a-In-Zn-O (cation ratio In:Zn = 1:3), O atom (bonded to 4 Zn at 1.94 to 2.08 Å), melt-quench model no. 1, without defects / r2SCAN (remark: such values missed their lab check; a learned potential made the glass; the sign means little, as η is near 1) / ¹⁷O QCC (C_Q): 1.38 MHz / EFG tensor asymmetry: 0.98